Task: estimate the PBEsol+D3(BJ) result for AgLiSb₂O₄ [No. 6] (remark: doubtful: it includes the strain energy of another functional's geometry).
Answer: enthalpy of mixing ΔH_mix from the P21/m end members LiSbO₂ and AgSbO₂ -1.079 meV per atom